DFT results

DFT (r2SCAN) predicts that orthorhombic TaVNiIr [Pmmm, no. 47] has a d_NN(Ta–Ni) of 2.69 Å and a d_NN(V–Ir) of 2.69 Å.